Simulation summary

cubic Fe [Im-3m], Bᵢ center, FM, lowest-energy site, B coordinated by 6 Fe by RPBE -> minimum B-Fe distance 1.83 angstrom, separation of the boron atom from the closest ideal B-neighboring iron lattice site 1.43 angstrom